- PbNi2Ho2 (010) [Cmmm], a half-occupied layer of Pb termination above Ho: r2SCAN meta-GGA vertical relaxation of surface lead (negative towards the centre of the slab) -0.10 Å
- La0.1Y0.9NbO4 [C2/c], disordered solid solution: r2SCAN meta-GGA mean nearest-neighbor La–O bond distance 2.46 Å, mean nearest-neighbor Y–O bond distance 2.36 Å